## FeSeTe (space group Pmn2₁)
GGA-PBEsol results
lowest optical-branch frequency at the BZ center (negative for an imaginary mode): 123.1 1/cm
mean κ_lat (T = 300 K): 18.41 W/mK
average κ_L at 300 K (isotopically pure): 20.08 W/mK